| compound | system | method | remark | activation energy from the adsorbed state [eV] | energy of the TS referenced to the separated reactants [eV] | reverse barrier from the adsorbed products [eV] | effective barrier including desorption, defined as the largest rise from any state to a later state [eV] |
|---|---|---|---|---|---|---|---|
| F-covered amorphous SiO2 (4.1 F atoms/nm²) | ligand transfer F* + Ga(CH3)3 → CH3* + GaF(CH3)2, which hands CH3 to a top Si atom (originally bonded to 3 O and 1 F), 1.45 nm² surface cell | RPBE//r²SCAN+rVV10 | r2SCAN+rVV10 missed its lab check on barriers; one patch of a glass that a learned potential made; the surface is metastable, as it has a lower form | 1.35 | 1.66 | 1.51 | 1.66 |